According to r2SCAN+rVV10, a slab model of the orthorhombic Pca21 ZrO2 (001) surface (free-standing, 8 cation layers) (P ∥ c, OH⁻(ads) on the P+ face and H⁺(ads) on the P− face, 1 of each per 27 Å² cell) (remark: not checked against measurements) has an effective coordination number in cation layer 1 (counted from the polarization's positive face) of 5.5, an effective coordination number in cation layer 2 (counted from the polarization's positive face) of 6.8, an effective coordination number in cation layer 3 (counted from the polarization's positive face) of 6.8, an effective coordination number in cation layer 4 (counted from the polarization's positive face) of 6.8, an effective coordination number in cation layer 5 (counted from the polarization's positive face) of 6.8 and an effective coordination number in cation layer 6 (counted from the polarization's positive face) of 6.8.
According to r2SCAN+rVV10, a slab model of the orthorhombic Pca21 Hf0.5Zr0.5O2 (001) surface (free-standing, 4 cation layers) ([001] polar axis, layer-by-layer Hf/Zr ordering, H2O adsorption on both faces (2 per face per 26 Å²), faces assigned by as-cut polarity) (remark: not checked against measurements; the film left that phase as it relaxed, and what it became depends on the search) has an effective coordination number in cation layer 1 (counted from the polarization's positive face) of 6.7, an effective coordination number in cation layer 2 (counted from the polarization's positive face) of 6.7, an effective coordination number in cation layer 3 (counted from the polarization's positive face) of 6.7 and an effective coordination number in cation layer 4 (counted from the polarization's positive face) of 6.7.
At the r2SCAN+rVV10 level, a free-standing (101) film of 8 cation layers cut from polar orthorhombic (Pca21) HfO2 (polar axis c, at -1.5% biaxial strain, bare, faces named by its polarization as cut) (remark: not checked against measurements; the film left that phase as it relaxed, and what it became depends on the search) shows an effective coordination number in cation layer 1 (counted from the polarization's positive face) of 4.8, an effective coordination number in cation layer 2 (counted from the polarization's positive face) of 6.1, an effective coordination number in cation layer 3 (counted from the polarization's positive face) of 6.2, an effective coordination number in cation layer 4 (counted from the polarization's positive face) of 6.0, an effective coordination number in cation layer 5 (counted from the polarization's positive face) of 6.0 and an effective coordination number in cation layer 6 (counted from the polarization's positive face) of 6.2.